formula & space group & functional & theoretical energy band gap [eV] \\
\hline
Cu6GeNbS8 & P63mc & HSE06 hybrid DFT & 0.00 \\